Computed values

At the r²SCAN with semicore states level, an In atom (bonded to 6 O at 2.12 to 2.19 Å) in amorphous In-Ga-O with In:Ga = 3:1 (pristine, quenched model 8) (remark: such values missed their lab check, which had only other elements; a learned potential made the glass; the sign means little, as η is near 1) shows a ¹¹⁵In quadrupole coupling C_Q (eQV_zz/h) of 87 MHz.

According to DFT-r2SCAN, an In atom (bonded to 6 O; 2.83 Å from the defect) at an O vacancy holding two H (charge +2; as one H on metal and a hydroxyl; the missing O was bonded to 2 Ga and 1 Zn; nearest metals Ga at 1.8 Å, Zn at 1.9 Å, Ga at 2.8 Å, Ga at 3.2 Å and In at 3.5 Å) in amorphous InGaZnO_x (In/Ga/Zn molar ratio 10/1/1) (remark: such values missed their lab check, which had only other elements; a learned potential made the glass) has a ¹¹⁵In quadrupole coupling C_Q (eQV_zz/h) of 270 MHz and a η_Q of 0.40.

According to LAK on r²SCAN geometries, an In atom (bonded to 5 O at 2.08 to 2.25 Å) in amorphous In-Zn-O with In:Zn = 2:1 (pristine, quenched model 7) (remark: such values missed their lab check, which had only other elements; a learned potential made the glass) has a ¹¹⁵In quadrupole coupling C_Q (eQV_zz/h) of 163 MHz.

According to HSE06 on r²SCAN geometries, an In atom (bonded to 6 O; 3.63 Å from the defect) at an O vacancy holding two H (charge 0; as two H on metals; the missing O was bonded to 1 In, 1 Ga and 1 Zn; nearest metals Ga at 1.7 Å, Zn at 2.0 Å, In at 2.6 Å, Zn at 3.0 Å and In at 3.6 Å) in low-density amorphous structure of InGaZnO4 at 5.24 grams per cubic centimetre (remark: such values missed their lab check, which had only other elements; a learned potential made the glass; includes a lasting rearrangement of the glass) has a ¹¹⁵In quadrupole coupling C_Q (eQV_zz/h) of 204 MHz.